Simulation summary

O vacancy with added H near the amorphous SiO2/amorphous InGaZnO4 interface, 2.2 Å into the amorphous InGaZnO4 from interface 1; HSE (remark: one site in one model; one charge is only metastable; the passivant doesn't stay bonded at the defect; includes a wider rearrangement of the stack; its depth differs with its charge; this method missed its lab check); (+3/+2) charge transition level above the a-InGaZnO4 VBM 3.79 eV